Within LDA, rhombohedral LaSc3O6 (R-3) (remark: doubtful) is found to have a hole effective mass mh* harmonically averaged over directions of 2.079 m0.